TASK predicts that LiNbIrGa (No. 216) has a hole mass (harmonic mean over directions) of 0.268 m_e.
PET-MAD-S 1.6 (machine-learned potential) predicts that CdZnAl₄O₈ (No. 160) has a volume of 10.1 Å³/atom.
PET-OMAD-S (machine-learned potential) predicts that YAgTe₂ (No. 12) (remark: without LO-TO splitting) has a top optical phonon of 179 cm-1.
SevenNet-0+D3(BJ) (machine-learned potential) predicts that BeHg3S2Se2 (Fmm2) (+1% biaxial strain in the (001) plane) has an energy relative to the unstrained cell of 0.710 meV/atom and a mean in-plane stress, positive in tension of 0.469 GPa.